Computed values

| formula | space group | functional | theoretical VBM–CBM gap [eV] |
|---|---|---|---|
| SrAg₂SnS₃Se | P1 | mBJ | 0.92 |